Simulation summary

Formula	Functional	Result
Tl knocked out of GaSb at +2% strain	PBEsol Born-Oppenheimer dynamics with relativistic knock-on kinematics	least electron energy that displaces 380 keV
ballistically displaced Si in SiC subjected to −1% strain	PBEsol Born-Oppenheimer dynamics with relativistic knock-on kinematics	least electron energy that displaces 254 keV
In knocked out of InAs at −0.5% strain	PBEsol Born-Oppenheimer dynamics with relativistic knock-on kinematics	least electron energy that displaces 306 keV
ballistically displaced Tl in InP subjected to +1% strain	PBEsol Born-Oppenheimer dynamics with relativistic knock-on kinematics	least electron energy that displaces 475 keV
ballistically displaced In in GaN subjected to +2% strain	VASP (LDA)	least electron energy that displaces 738 keV; energy of the Frenkel pair 11.5 eV; barrier against return 0.000220 eV; pair's relaxation volume 17.6 Å³
Hg knocked out of InAs at −2% strain	PBEsol Born-Oppenheimer dynamics with relativistic knock-on kinematics	least electron energy that displaces 327 keV
ballistically displaced Hg in InP subjected to −2.5% strain	PBEsol Born-Oppenheimer dynamics with relativistic knock-on kinematics	least electron energy that displaces 387 keV
ballistically displaced Sn in AlP subjected to +1.5% strain	VASP (LDA)	least electron energy that displaces 490 keV; energy of the Frenkel pair 7.27 eV; barrier against return 0.374 eV; pair's relaxation volume 0.868 Å³